{"compound": "HfTi2Te6", "system": "vanadium substitutional on Ti in a sheet, sublattice concentration 1/8", "method": "DFT-PBEsol", "remark": "doubtful: it includes the strain energy of another functional's geometry", "substitution energy [eV]": 1.16}
{"compound": "MgCd5S2Se4", "space_group": "R3, rhombohedral", "system": "P substitutional on Se (P_Se) (next to 3 Cd and 1 Mg), sublattice concentration 1/8", "method": "DFT-HSE06", "substitution energy [eV]": 2.69}
{"compound": "InAl3P4", "space_group": "P-4m2", "system": "Sn substituting for In, 1 in 4", "method": "DFT-PBEsol", "substitution energy [eV]": 1.16}
{"compound": "Zr2TaSiC4", "space_group": "P3m1", "system": "P substituting for Si, 1 in 4", "method": "PET-OMAD-S (machine-learned potential)", "substitution energy [eV]": 1.14}